formula	system	method	remark	relative energy with respect to the ferroelectric Pca2_1 phase [meV per formula unit]
antipolar orthorhombic Pbca HfO2 with cation fractions of 3.12% calcium and 6.25% tantalum	zero stress, one Hf29Ta2CaO64 special quasirandom structure (SQS)	PBEsol	not checked against measurements	-16.7
lanthanum and chlorine co-doped monoclinic ZrO2 (P21/c) with cation-site and anion-site dopant fractions of 3.12% and 1.56% respectively	zero stress, one Zr31LaO63Cl special quasirandom structure (SQS)	r²SCAN+rVV10	not checked against measurements	-32.1
Hf0.5Zr0.5O2 (tetragonal, P42/nmc) with 3.12% of the anions replaced by Se	zero stress, one Hf16Zr16O62Se2 special quasirandom structure (SQS)	r²SCAN+rVV10	this method missed its lab check; the tetragonal cell is distorted, and is tetragonal only on average	29.9
P21/c monoclinic phase of Hf0.25Zr0.75O2 with Sc dopants at 12.5% of cation sites and charge-neutralizing O vacancies at 3.12% of sites	zero stress, one Zr21Hf7Sc4O62 special quasirandom structure (SQS)	r²SCAN+rVV10	not checked against measurements	-32.5
HfO2 in the orthorhombic Pbcn structure with 3.12% La and 3.12% V substitution on the cation sublattice	zero stress, one Hf30LaVO64 special quasirandom structure (SQS)	HSE06 on r²SCAN+rVV10 geometries	not checked against measurements	-16.4
HfO2 with the monoclinic P21/c structure, C incorporated on 3.12% of anion sites, O-site vacancies (3.12%) providing charge compensation	variable-cell relaxation to zero stress, Hf32C2O60 supercell	HSE06 on r²SCAN+rVV10 geometries	not checked against measurements	-97.9
tetragonal P42/nmc HfO2:Y (12.5% of cation sites) with compensating vacancies on 3.12% of O sites, the dopants clustered on adjacent sites	variable-cell relaxation to zero stress, Hf28Y4O62 supercell	r²SCAN+rVV10	this method missed its lab check	-3.3
antipolar orthorhombic Hf0.5Zr0.5O2 (Pbca) with 3.12 cat.% Al, 3.12 cat.% Sc and charge-compensating oxygen vacancies (1.56% of O sites)	zero stress, one Hf15Zr15AlScO63 special quasirandom structure (SQS)	r²SCAN+rVV10	not checked against measurements	-13.6